Simulation summary

[PBEsol on rescaled r2SCAN geometries] Si in No. 227, cleavage through a sheet of P on Si sites in the (100) plane, 1.69 P per nm² or 1 per 4 primitive cells of the plane, neutral cell, cut between atomic planes 1.36 Å apart (remark: not checked against measurements; may be of another magnetic state): change in relaxed work of separation per P atom (bulk-to-surface segregation energy, negative if embrittling) = -1.01 eV, relative shift of the relaxed separation work from the pure-crystal value = -10.3 %, relaxed work of separation W_sep (both surfaces combined) = 2.40 J m⁻²